Calculated properties

orthorhombic NiSeO3 in Pnma by r²SCAN (remark: not the ground state; doubtful) → average electron effective mass 2.19 m0
rhombohedral Y3Pd2Al7 in R-3m, +2% uniaxial strain along [0001] by r²SCAN → average volume per atom 19.0 Å^3/atom
cubic Cu3AuTe2 in I4132 by SevenNet-0 (machine-learned potential) → average volume per atom 20.0 Å^3/atom
monoclinic HfTa2TiO8 in P2/m, at 7.5 GPa by HSE → net magnetic moment μ 0.17 Bohr magnetons per atom